Calculated properties

Calculations on a Si vacancy near the interface of SiO2 on the polar faces of 4H-SiC (model 3) (0.6 Å into the 4H-SiC from interface 1, the Si face, (0001), of 4H-SiC against SiO2, at a site bonded to 3 C + 1 O) with HSE06 (remark: one site in one model; a metastable level; includes a wider rearrangement of the stack; this method missed its lab check; includes rebonding) yield a vertical (-1 → -2) level relative to the valence band maximum of 4H-SiC of 3.12 eV, an E_relax after vertical transition (-1 → -2) of 1.01 eV, a vertical (-2 → -1) level relative to the valence band maximum of 4H-SiC of 1.56 eV, an E_relax after vertical transition (-2 → -1) of 0.56 eV and a ΔQ (-1/-2) of 10.6 amu^½ Å.